## Zn substituting for Al at the coincidence interface of Al-terminated θ-CuAl2(001) with two sheets of graphene, most compressed Al site substituted, 1 solute/1.08 nm², supercell of 3:20 surface cells, relative rotation 15°, strain in graphene 3.5% and -0.4%
r2SCAN+rVV10 results
remark: not checked against measurements; an idealized interface, with no sites tried inside the graphene
segregation energy from a substitutional site in bulk CuAl2 (negative if bound): -0.04 eV